Computed values

DFT (PBEsol) run on TaWN2 (Pmn21), (100) surface, 6.1 Å film finished: mean distance to the nearest neighbour = 2.026 Å, distance between the film's outermost nuclei = 4.506 Å, shortest distance between two atoms = 1.976 Å
HSE06+D4 run on Al2PAs (Cm), (010) surface, 7.9 Å film finished: ionization potential = 6.05 eV
DFT-LDA run on ZrS2, neutral S vacancy in a sheet, 36-atom cell finished: work function = 5.34 eV
optB86b-vdW run on Tl₄SeS₃ (Fmm2) finished: hole mass (harmonic mean over directions) = 0.542 m_e
LAK run on LaYTa₂O₈ (C2), neutral hydrogen interstitial defect (Hᵢ), 24-atom cell, chemical potentials of the pure elements (remark: doubtful: it includes the strain energy of another functional's geometry) finished: formation energy = 2.67 eV
DFT-LDA run on NaBiS2 (R-3m), (11-20) surface, 6.0 Å film finished: electron affinity = 4.30 eV
optB88-vdW run on W3Mo2 (Fmmm), (010) surface, 6.7 Å film finished: density of states within about 0.2 eV of the Fermi level = 0.868 states/eV per atom
LDA (VWN) run on face-centered cubic Pd (remark: doubtful) finished: density of states within about 0.4 eV of the Fermi level = 1.683 states/eV per atom